Computed values

compound; case; theory; remark; result
low-density a-InGaZnO4 (ρ = 5.24 g/cm³); "Zn atom (bonded to 4 O; 3.16 Å from the defect) at an O vacancy holding one H (charge -1; as H on metal; the missing O was bonded to 1 In, 1 Ga and 1 Zn; nearest metals In at 1.5 Å, Ga at 1.7 Å, Zn at 1.9 Å, Zn at 3.4 Å and Zn at 3.4 Å)"; HSE06 on r2SCAN geometries; "such values missed their lab check; a learned potential made the glass; metals trap two of the electrons, and in HSE06 such forms are almost never as stable as charge +1"; QCC C_Q for Zn-67 -17.6 MHz
OH-terminated α-cristobalite SiO2(101), 4.9 single SiOH/nm²; "reaction O-BCl2* + H2O → O-BCl(OH)* + HCl (co-reactant's ligand exchange; following O-H* + BCl3 → O-BCl2* + HCl; the grafted B is bonded to one O of the surface), lateral cell area of 1.63 nm²"; r2SCAN+rVV10; -; "product-state bond length of the newly formed B–O bond 1.35 angstrom; product-state bond length of the newly formed H–O bond 0.96 angstrom"
baddeleyite-type hafnium(IV) oxide; point defect Br_O, O site (3 × Hf, 2.04–2.14 Å), q = +3; r2SCAN meta-GGA; such values missed their lab check; "ΔEB(O 1s) w.r.t. perfect bulk (initial-state approx., 1 atom, 3.0 Å from defect center) 0.59 eV; ΔEB(O 1s) w.r.t. perfect bulk (initial-state approx., 1 atom, 3.2 Å from defect center) 0.46 eV; initial-state O 1s ΔBE referenced to the defect-free host (1 atom, distance to defect center 3.4 Å, algebraic minimum over 2 nonequivalent sites at that distance) 0.50 eV; initial-state O 1s core-level binding energy shift relative to the pristine crystal for an atom 3.4 Å from the defect center (higher value of 2 inequivalent site types at that distance) 0.60 eV; ΔEB(O 1s) w.r.t. perfect bulk (initial-state approx., 1 atom, 4.2 Å from defect center) 1.01 eV; ΔEB(O 1s) w.r.t. perfect bulk (initial-state approx., 1 atom, 4.3 Å from defect center) 0.97 eV"
CHCHC(C)O on Ru(10-15); -; r2SCAN+rVV10//rev-vdW-DF2; the same calculation in rev-vdW-DF2 missed its lab check; ΔE_form with CH4, H2O and H2 gases as the energy reference 3.91 eV